Simulation summary

With LAK on r2SCAN geometries, we obtain for an O atom (bonded to 2 In and 1 Zn; 3.98 Å from the defect) at an O vacancy (charge +2; the missing O was bonded to 2 In, 1 Ga and 1 Zn; nearest metals Ga at 2.1 Å, In at 2.2 Å, In at 2.7 Å, Zn at 2.9 Å and Ga at 3.1 Å) in a-InGaZnO<sub>4</sub> (low density, 4.75 g/cc) (remark: such values missed their lab check; a learned potential made the glass; includes a lasting rearrangement of the glass) an electric quadrupole coupling constant C_Q of the O-17 nucleus of 4.62 MHz.